Calculations on a neutral Nb-site vacancy (VNb) (site 2 of 4) in Al3C4Nb8Ru (space group Imm2) (32-atom cell, chemical potentials of the pure elements) with r2SCAN meta-GGA yield a defect formation energy of 3.70 eV.
Calculations on a neutral In-on-Au antisite (InAu) (next to 6 Au, 1 In, 3 Mg and 4 Sc) in Au4InMgSc2 (space group R-3m) (32-atom cell, chemical potentials of the pure elements) with vdW-DF3-opt1 (remark: doubtful: it includes the strain energy of another functional's geometry) yield a defect formation energy of 0.78 eV.
Calculations on a neutral Te-site vacancy (VTe) (next to 2 Ge and 3 Sb) in GeSbScTe4 (space group P1) (28-atom cell, chemical potentials of the pure elements) with r2SCAN meta-GGA (remark: doubtful: it includes the strain energy of another functional's geometry) yield a defect formation energy of 1.17 eV.
With HSE06 hybrid DFT, we obtain for a neutral Y-site vacancy (VY) in GaRh2SiY (space group P4/nmm) (30-atom cell, chemical potentials of the pure elements) (remark: doubtful: it includes the strain energy of another functional's geometry) a defect formation energy of 4.21 eV.
With DFT (PBEsol), we obtain for a neutral Co-site vacancy (VCo) in CoS2Te (space group R-3m) (28-atom cell, chemical potentials of the pure elements) a defect formation energy of 1.92 eV.
With HSE06 hybrid DFT, we obtain for a neutral vanadium-on-Si antisite in O8Si2Sr3V (space group P-3m1) (42-atom cell, chemical potentials of the pure elements) (remark: doubtful: it includes the strain energy of another functional's geometry) a defect formation energy of 1.86 eV.
With DFT (PBEsol), we obtain for a neutral Ni vacancy (4-fold site) in Sr2RhNi3Sb4 (space group P-4m2) (30-atom cell, from the pure elements) a defect formation energy of 0.38 eV.
With PET-OMat-S (machine-learned potential), we obtain for a neutral Sb-on-Pt antisite (SbPt) (6-fold site) in CaP2Pt7Sb2 (space group I4/mmm) (24-atom cell, chemical potentials of the pure elements) a defect formation energy of 2.11 eV.
Calculations on a neutral As-site vacancy (VAs) (site 2 of 4) in As6CoPd (space group C2/m) (32-atom cell, chemical potentials of the pure elements) with HSE06 hybrid DFT (remark: doubtful: it includes the strain energy of another functional's geometry) yield a defect formation energy of 2.05 eV.
With PET-MAD-S 1.6 (machine-learned potential), we obtain for a neutral S-on-Mo antisite (SMo) (next to 2 S, 2 Se and 2 Te) in Mo4SSe3Te4 (space group P1) (24-atom cell, chemical potentials of the pure elements) (remark: doubtful: it includes the strain energy of another functional's geometry) a defect formation energy of 4.38 eV.
With DFT-LDA, we obtain for a neutral Sc-site vacancy (VSc) in IrScTi (space group P31m) (27-atom cell, chemical potentials of the pure elements) a defect formation energy of 3.51 eV.
With PET-OMat-S (machine-learned potential), we obtain for a neutral Co-on-Mn antisite (CoMn) in Co2MnSn (space group P4/mmm) (32-atom cell, chemical potentials of the pure elements) a defect formation energy of 0.72 eV.
Calculations on a neutral O-site vacancy (VO) (site 2 of 2) in Cd2HfO6Sn (space group R3) (30-atom cell, chemical potentials of the pure elements) with SOGGA (remark: doubtful: it includes the strain energy of another functional's geometry) yield a defect formation energy of 3.85 eV.
With DFT (PBEsol), we obtain for a neutral Si-site vacancy (VSi) in As4Si3 (space group P-43m) (As-rich environment, 28 atoms per supercell) a defect formation energy of 0.99 eV.
Calculations on the neutral Pd self-interstitial (Pd(i)) in Ag5Ba6Pd (space group C2/m) (36-atom cell, chemical potentials of the pure elements) with r2SCAN meta-GGA yield a defect formation energy of -0.28 eV.
With r2SCAN meta-GGA, we obtain for a neutral B interstitial (B(i)) in NZr3 (space group R-3c) (N-rich environment, 32 atoms per supercell) a defect formation energy of -0.65 eV.